First-principles data

(110)-oriented InGaNAs surface in Pmc21, 9.9 Å film by HISS+SOC → ionisation energy 5.81 eV
(100)-oriented MgZnO2 surface in Pna21, 11.3 Å film by BEEF-vdW (remark: doubtful: it includes the strain energy of another functional's geometry) → surface energy 1.23 J/m²
Rh3AuZn4 in Pmmm, Cd_Au, 1 in 4 by OFR2 → density of states within about 0.4 eV of the Fermi energy 0.333 states/eV per atom
Ag2AlBO4 in I-4, Cd_Al, 1 in 4 by r2SCAN meta-GGA → theoretical largest gap near EF 0.898 eV, theoretical gap between the highest occupied and lowest unoccupied levels 0.000 eV
Ti4FeZn in P4/mmm, neutral Fe vacancy, 24-atom cell, from the pure elements by r2SCAN meta-GGA → formation energy E_f 1.33 eV
ZrPtAl in P-62c, neutral Zr_Pt (next to 6 Al and 3 Zr), 36-atom cell by DFT-LDA (remark: doubtful: the average over energy may be far from the value at the Fermi level itself, and can even change the other way) → density of states within about 0.4 eV of the Fermi energy 0.545 states/eV per atom
Ba3SrNb2O9 in P-3m1, Cl_O (6-fold site), 1 in 18 by HSE06 hybrid DFT (remark: doubtful: it includes the strain energy of another functional's geometry) → ΔE_sub 3.58 eV
(110)-oriented CsInBr3 surface in P-1, 8.4 Å film by MS2 → WF 4.73 eV
Ti13Mo13Si2C24 in R3, close pair by HSE06 hybrid DFT (remark: doubtful: it includes the strain energy of another functional's geometry) → pair association energy (negative favors association) -3.460 eV
CoVO4 in C2/m, (001) surface, 5.9 Å film by DFT (PBEsol) → theoretical E_gap 0.00 eV
(100)-oriented V2AgO6 surface in P-1, 3.5 Å film by HISS → electron affinity 5.78 eV
Mg2ZnS2Se in I4mm by DD-r2SCANH → theoretical E_gap 2.39 eV
Ru2AlP in Cmcm, (100) surface, 7.7 Å film by HSE06 hybrid DFT → theoretical E_gap 0.00 eV
(010)-oriented Ta2Co3Cu3 surface in Cm, 5.4 Å film by DFT (PBEsol) → surface energy 2.86 J/m²
Ag10In3SnSb2 in Pm, neutral Ag vacancy (site 1 of 10), 32-atom cell, from the pure elements by SevenNet-0 (machine-learned potential) → formation energy E_f 0.35 eV
Ca2AgIn in Pmma by WC (remark: doubtful) → density of states within about 0.2 eV of the Fermi energy 0.609 states/eV per atom